First-principles data

| Crystal | Space group | experiment | Method | Result |
|---|---|---|---|---|
| r-boron nitride | - | BN (phase not stated): refractive index 2.16 (in the basal plane, at 540-3540 GHz), refractive index 2.05 (along c, at 540-3540 GHz) | r2SCAN and r2SCAN+rVV10 | ordinary index of refraction no (E ⊥ c) 2.121; nc 1.636 |
| Ag2CaS4Sn | I-42m, #121 | - | r²SCAN | ordinary index of refraction no (E ⊥ c) 2.383; nc 2.391 |
| CdSiN2 | Pna21 | - | r²SCAN | n (E ∥ a) 2.242; refractive index for light polarized along the b axis 2.326; nc 2.308 |
| Sc2P3N7 | P-421m | - | r²SCAN | ordinary index of refraction no (E ⊥ c) 2.315; nc 2.391 |